First-principles data

With HSE06 hybrid DFT, we obtain for Nd2Ta2O7Cl2 (C2/m) (remark: 4f moments left out) a net spin moment of 0.00 μ_B/atom.
Calculations on Th₅OsAs₄ (P4/nmm, No. 129) with DFT (PBE) yield a volume of 26.8 Å³ per atom.
With r2SCAN meta-GGA, we obtain for Y₃Co₇Ni₂ (R3m, No. 160) (remark: the magnetic order is undecided) a net spin moment of 0.00 μ_B/atom.
With r2SCAN meta-GGA, we obtain for CaCuN (P42/mmc) a D_calc of 4.30 g cm⁻³, an energy relative to competing phases of -62 meV atom⁻¹ and an atomisation energy per atom of 4.25 eV atom⁻¹.
With DFT (PBE), we obtain for CsZn₄P₃ (P4/mmm, No. 123) a theoretical band-gap energy of 0.09 eV.
Calculations on Tl₃ScF₆ (Imm2, No. 44) with r2SCAN meta-GGA yield a volume of 18.4 Å³ per atom.
Calculations on Ag2In2GeS6 (Cc) (gap: G0W0, wavelength: 589, thickness: 500) with r²SCAN+rVV10 with independent particles and G0W0's gap yield a difference in optical absorption threshold between polarizations of 0.10 eV, an absorption coefficient at 589 nm of 0.00 per μm, a maximum theoretical power conversion efficiency (PCE) of a solar absorber layer 500 nm thick of 12.4 % and an ε∞ (IPA) of 5.87.
Calculations on (NH₄)₂(Br₂)Br₂ (I4/mmm, No. 139) with G0W0@r²SCAN, before the exciton yield a theoretical G0W0 band gap without excitonic effects of 3.60 eV.